DFT results

Task: estimate the PBEsol result for Sr$_{2}$Li$_{2}$CoO$_{2}$Se$_{2}$ (I4/mmm).
Answer: magnetization M 0.2 μB/atom

Task: estimate the LDA result for Nb$_{3}$Mn$_{5}$Co$_{3}$Zn (P3m1).
Answer: magnetization M 0.0 μB/atom

Q: What does HSE06 give for NaLi$_{2}$MoO$_{4}$ (I$\bar{4}$)?
A: The magnetization M is 0.1 μB/atom.

Q: What does PBE0 give for Mg3ZnV2O8 (R-3m)?
A: The magnetization M is 0.1 μB/atom.

Task: estimate the BEEF-vdW result for Mn3Pd5 (P4/mmm) (spins ferromagnetic).
Answer: magnetization M 1.7 μB/atom

Q: What does r2SCAN give for Ni2In-type Mn$_{2}$Sn (spins ferromagnetic)?
A: The magnetization M is 2.3 μB/atom.
When Mn2Sn (P63/mmc) is measured, the saturation moment per atom is 0.9 μB.

Q: What does LAK give for H4NiO2F2 (C2/m)?
A: The magnetization M is 0.2 μB/atom.

Task: estimate the PBEsol+SOC result for FeRh$_{4}$AgGa$_{2}$ (P4/mmm).
Answer: magnetization M 0.6 μB/atom